| crystal | space group | method | remark | formation energy [eV per atom] | measured |
|---|---|---|---|---|---|
| C3Br3N3 | C2/c | HSE06+D3(BJ) | - | 0.09 | BrCN (Pmmn): formation enthalpy 32.5 kcal/mol, or 0.47 eV/atom (298 K, alkaline hydrolysis calorimetry) |
| RuK2H6 | P-3m1 | LDA | doubtful: it includes the strain energy of another functional's geometry | -0.11 | - |
| BiSnInMg | P4mm | r²SCAN | - | 0.00 | - |
| Zn2Cd3STe4 | R3m | PET-OMAD-S (machine-learned potential) | - | -0.38 | - |
| In2RhV5 | P-4m2 | LDA | doubtful: it includes the strain energy of another functional's geometry | -0.01 | - |
| ordered Mg0.6Hg0.4Te | I-4m2 | r²SCAN | - | -0.70 | - |
| VNi4Si3 | Cmm2 | MACE-MPA-0 (machine-learned potential) | - | -0.37 | - |
| SnPdCuAg | Pmmm | r2SCAN+rVV10 | - | -0.14 | - |
| Pd4Sr2As3 | I-4m2 | PET-OMat-S (machine-learned potential) | - | -0.80 | - |
| YGeTaO6 | P312 | SevenNet-l3i5 (machine-learned potential) | - | -2.67 | - |
| BiHgBa | P63/mmc | MACE-MPA-0 (machine-learned potential) | - | -0.61 | - |
| Al6CuPtCo | P4mm | MACE-MPA-0 (machine-learned potential) | - | -0.38 | - |